Calculated properties

UPdSn (P63/mmc), neutral Sn vacancy, 36-atom cell, from the pure elements
functional: DFT (PBEsol)
defect formation energy: 2.5 eV

W5Mo7 (P2/m), neutral missing W atom (v_{W}) (site 4 of 4), in the molybdenum-rich limit, using a cell of 24 atoms
functional: hybrid DFT (HSE06)
remark: doubtful: it includes the strain energy of another functional's geometry
defect formation energy: 4.0 eV

TaIr5 (Cmmm), neutral Ir antisite on the Ta site (Ir_{Ta}), in the tantalum-rich limit, using a cell of 36 atoms
functional: DFT (r2SCAN)
defect formation energy: 3.8 eV

Ag2CdGeTe4 (I-4), neutral missing Ag atom (v_{Ag}) (site 1 of 2), vs. pure elements, 32 atoms/cell
functional: hybrid DFT (HSE06)
remark: doubtful: it includes the strain energy of another functional's geometry
defect formation energy: 1.1 eV

In2GaAl2As5 (Imm2), neutral interstitial Li atom (Li_{i}), vs. pure elements, 30 atoms/cell
functional: DFT (PBEsol)
remark: doubtful
defect formation energy: 0.0 eV

Ti3Fe (Cmcm), neutral missing Ti atom (v_{Ti}) (15-fold site), in the iron-rich limit, using a cell of 24 atoms
functional: DFT (PBEsol)
defect formation energy: 2.6 eV

Hf2Ti2GeSi7 (C2), neutral missing Si atom (v_{Si}) (next to 3 Hf, 5 Si and 2 Ti), vs. pure elements, 24 atoms/cell
functional: DFT (PBEsol)
defect formation energy: 2.8 eV

HfNi4Al3 (P4/mmm), neutral Al antisite on the Hf site (Al_{Hf}), vs. pure elements, 32 atoms/cell
functional: MACE-MPA-0 (machine-learned potential)
defect formation energy: 0.1 eV

Sc3InAl4N8 (Pm), neutral missing N atom (v_{N}) (site 2 of 8), vs. pure elements, 48 atoms/cell
functional: SevenNet-0 (machine-learned potential)
defect formation energy: 4.0 eV

Cu7Sn (Fm-3m), neutral Cu-on-Sn antisite, 32-atom cell, Sn-rich
functional: N12
remark: doubtful: it includes the strain energy of another functional's geometry
defect formation energy: 0.2 eV

La2ZnVO6 (R-3), neutral V-on-La antisite, 30-atom cell, from the pure elements
functional: r²SCAN+rVV10
remark: doubtful: it includes the strain energy of another functional's geometry
defect formation energy: 5.0 eV

AgMnSnSe4 (Imma), neutral missing Mn atom (v_{Mn}), vs. pure elements, 28 atoms/cell
functional: DFT (r2SCAN)
remark: doubtful: it includes the strain energy of another functional's geometry
defect formation energy: 3.0 eV

Zr4ZnGa (P4/mcc), neutral Zn antisite on the Zr site (Zn_{Zr}), vs. pure elements, 24 atoms/cell
functional: DFT-LDA
remark: doubtful: it includes the strain energy of another functional's geometry
defect formation energy: 1.1 eV

PbZrO3 (Imma), neutral Pb-on-Zr antisite, 30-atom cell, from the pure elements
functional: MACE-MPA-0 (machine-learned potential)
defect formation energy: 7.6 eV

BaZrIr (P4/nmm), neutral Ir antisite on the Zr site (Ir_{Zr}), vs. pure elements, 24 atoms/cell
functional: hybrid DFT (HSE06)
remark: doubtful: it includes the strain energy of another functional's geometry
defect formation energy: 1.5 eV

Zn8SSe7 (R3m), neutral S-on-Se antisite (site 1 of 7), 48-atom cell, from the pure elements
functional: SevenNet-0+D3(BJ) (machine-learned potential)
defect formation energy: -0.3 eV

Sr2TeBr2 (R-3m), neutral Te antisite on the Br site (Te_{Br}), vs. pure elements, 35 atoms/cell
functional: rVV10
defect formation energy: 3.1 eV

CoRe2O8 (P-3), neutral missing O atom (v_{O}) (1-fold site), vs. pure elements, 33 atoms/cell
functional: DFT-LDA
remark: doubtful: it includes the strain energy of another functional's geometry
defect formation energy: 4.4 eV

AuInCr4S8 (F-43m), neutral missing S atom (v_{S}) (next to 3 Cr and 1 In), vs. pure elements, 28 atoms/cell
functional: DFT (r2SCAN)
defect formation energy: 2.8 eV

MgPd2Ga (P4/mmm), neutral interstitial H atom (H_{i}), vs. pure elements, 32 atoms/cell
functional: optB86b-vdW
remark: doubtful: it includes the strain energy of another functional's geometry
defect formation energy: 0.7 eV

CaRh3O4 (Pm-3n), neutral missing Rh atom (v_{Rh}), vs. pure elements, 32 atoms/cell
functional: TM
remark: doubtful: it includes the strain energy of another functional's geometry
defect formation energy: 1.3 eV

KMgAgSe2 (Cmme), neutral Ag antisite on the Mg site (Ag_{Mg}), vs. pure elements, 30 atoms/cell
functional: PET-MAD-S 1.6 (machine-learned potential)
defect formation energy: 2.8 eV

WRu3Ge4 (R3), neutral Ge antisite on the Ru site (Ge_{Ru}), vs. pure elements, 32 atoms/cell
functional: AM05
remark: doubtful: it includes the strain energy of another functional's geometry
defect formation energy: 1.8 eV

SnSi2Ge3 (Pmm2), neutral missing Si atom (v_{Si}) (next to 2 Si and 2 Sn), vs. pure elements, 24 atoms/cell
functional: DFT-LDA
remark: doubtful: it includes the strain energy of another functional's geometry
defect formation energy: 2.2 eV

Ca6InO8 (Fm-3m), neutral In antisite on the Ca site (In_{Ca}), vs. pure elements, 30 atoms/cell
functional: DFT-LDA
remark: doubtful: it includes the strain energy of another functional's geometry
defect formation energy: 1.5 eV

Ti5TaN6 (C2/m), neutral He interstitial, 36-atom cell, from the pure elements
functional: DFT (PBEsol)
defect formation energy: 5.0 eV

Hf5TiN6 (P-6m2), neutral missing Ti atom (v_{Ti}), vs. pure elements, 48 atoms/cell
functional: DFT (r2SCAN)
remark: doubtful
defect formation energy: 4.1 eV

HfTiNi2Cu2Ga2 (P-4m2), neutral Ga antisite on the Ti site (Ga_{Ti}), vs. pure elements, 32 atoms/cell
functional: MACE-MPA-0 (machine-learned potential)
defect formation energy: 1.2 eV

LaAuOS (Cmme), neutral missing Au atom (v_{Au}), vs. pure elements, 32 atoms/cell
functional: r²SCAN+D4
defect formation energy: 0.8 eV

Ca3PtZn8 (R-3m), neutral Ca vacancy (20-fold site), 48-atom cell, from the pure elements
functional: hybrid DFT (HSE06)
remark: doubtful: it includes the strain energy of another functional's geometry
defect formation energy: 2.1 eV

Pd5AuAg2 (Pbam), neutral Au-on-Pd antisite (site 1 of 3), 32-atom cell, from the pure elements
functional: hybrid DFT (HSE06)
remark: doubtful: it includes the strain energy of another functional's geometry
defect formation energy: -0.1 eV

ThRuSi3 (I4mm), neutral missing Si atom (v_{Si}) (5-fold site), vs. pure elements, 25 atoms/cell
functional: hybrid DFT (HSE06)
remark: doubtful: it includes the strain energy of another functional's geometry
defect formation energy: 1.9 eV